Calculated properties

Crystal	Case	Functional	Remark	Initial-state chemical shift of the O 1s binding energy from its mean in the defect-free film [eV]	Defect-induced initial-state shift in the O 1s binding energy of the same atom [eV]
amorphous Ga-Zn oxide (Ga:Zn = 2:1)	O atom (bonded to 2 Ga and 1 Zn; 3.00 Å from the defect) at an O vacancy (charge 0; the missing O was bonded to 3 Ga; nearest metals Ga at 1.4 Å, Ga at 2.2 Å, Ga at 2.8 Å, Zn at 3.3 Å and Ga at 3.3 Å)	r2SCAN	not checked against measurements; a learned potential made the glass; with the core hole its sign may differ	-0.06	-0.21
amorphous Ga-Zn oxide (Ga:Zn = 5:1)	O atom (of a hydroxyl; neighbours Ga at 1.90 Å (which has 4 O), Zn at 1.97 Å (4 O); H at 1.032 Å; 1.03 Å from the defect) at interstitial H (charge +1; as a hydroxyl; nearest metals Ga at 2.3 Å, Zn at 2.3 Å, Ga at 2.7 Å, Ga at 3.0 Å and Ga at 3.6 Å)	r2SCAN	not checked against measurements; a learned potential made the glass; without the cell's charged background, about 0.2 eV higher per unit of positive charge; with the core hole its sign may differ	0.25	0.20